First-principles data

crystal; method; theoretical smallest direct gap [eV]
zinc-blende GeSi; HSE; 2.614